Computed values

Within GW (G0W0@PBE), Ba2 Hf1 O4 (I4/mmm, tetragonal) (biaxial ε∥ = +1%, (110) plane) is found to have a calculated smallest valence-to-conduction band gap at the same k-point of 4.894 eV.
InYAl2N4 (P3m1) was studied in M06-2X, where its calculated smallest valence-to-conduction band gap at the same k-point equals 5.181 eV.
Within r2SCAN+SOC, Ba1 Ir1 La2 (R-3m, rhombohedral) (remark: doubtful) is found to have an average electron speed at the Fermi level of 2.940 10⁵ m/s.
Within DFT-PBEsol, Hg1 In4 Sb4 Se1 (R3m, rhombohedral) (-0.8% [11-20] uniaxial strain) is found to have an atomic volume of 33.5 Å3/atom.
Al2 Ga5 Sb7 (I-4m2, tetragonal) (-1.2% [001] uniaxial strain) was studied in DFT-PBEsol, where its conduction-band effective mass equals 0.03 mₑ.
Within MS-B86bl, Na2 S1 Se3 Ta2 (P3m1, trigonal) is found to have an atomic volume of 19.8 Å3/atom.
C1 Se2 (P42/mnm, tetragonal) (at a pressure of 3 GPa) was studied in GLLB-SC (remark: doubtful), where its hole conductivity effective mass (directional harmonic mean) equals 0.557 mₑ.
La2 P3 Pd4 (I-4m2, tetragonal) was studied in DFT-PBEsol, where its elastic stiffness constant C33 equals 237.1 GPa, its elastic stiffness constant C44 equals 45.07 GPa, its polycrystalline Poisson's ratio ν (Hill average) equals 0.330, its longitudinal sound speed in the polycrystalline material equals 5.092 km/s, its vt (polycrystal) equals 2.565 km/s and its Debye temperature ΘD from the average sound velocity equals 324.9 K.
ordered Zr0.75Ti0.25O2 (P-43m, cubic) (at a pressure of 2.5 GPa) was studied in DFT-PBEsol, where its calculated smallest valence-to-conduction band gap at the same k-point equals 3.435 eV.
Within DFT-PBEsol, Co2 Ir1 W1 (Cmcm, orthorhombic) (biaxial ε∥ = +1.6%, (010) plane) is found to have a longest center-to-vertex distance in the W coordination polyhedron of 2.688 Å and a (010) out-of-plane strain of -1.124 %.
corundum-type Mg4Ta2O9 (P-3c1) (at 12 GPa) was studied in DFT-HSE06, where its relative change in volume ΔV/V0 equals -6.146 %.
Within GW (G0W0@HSE06), Kr (Im-3m, cubic) is found to have a calculated smallest valence-to-conduction band gap at the same k-point of 11.80 eV and a median ħω of optical transitions of 17.25 eV. Measurements on Kr (solid, Fm-3m) find a band gap of 11.6 eV (single crystal).
Nb3GaC2 (P63/mmc) was studied in SevenNet-0 (machine-learned potential), where its softest optical mode frequency at q = 0 (negative if unstable) equals 40.85 cm^-1.
P4 S1 Sc5 (I4/mmm, tetragonal) (at a pressure of 9 GPa) was studied in r2SCAN+rVV10, where its D(E) averaged from about 0.2 eV below to about 0.2 eV above EF equals 0.181 states/eV per atom.
Mo2 Se8 Zr1 (P-3m1, trigonal) was studied in HSE06+D3(BJ), where its calculated smallest valence-to-conduction band gap at the same k-point equals 0.698 eV and its hole conductivity effective mass (directional harmonic mean) equals 0.463 mₑ.
Within DFT-HSE06, LiMnIrO6 (P312) (remark: doubtful) is found to have a net spin moment of 0.11 μ_B/atom.